formula, symmetry, system, functional, change in volume [%]
Ni2Ge, P6_3/mmc, at 6 GPa, PBEsol, -2.772